Calculated properties

HSE06@PBE gives the (11-20) surface of BaSrO2 (R-3m) (5.7 Å film) a valence band maximum below the vacuum level of 3.78 eV.

DFT-PBEsol gives neutral N(i) in FeNiB2 (No. 12) (24-atom supercell, referenced to the pure elements) a formation energy of 3.68 eV.